DFT results

| Compound | Case | Theory | Remark | QCC C_Q for Zn-67 [MHz] |
|---|---|---|---|---|
| underdense amorphous InGaZnO$_4$ of density 5.53 g/cm³ | Zn atom (bonded to 4 O at 1.88 to 2.16 Å), defect-free, quenched sample 1 | HSE06 on r2SCAN geometries | such values missed their lab check; a learned potential made the glass; the sign means little, as η is near 1 | -26.6 |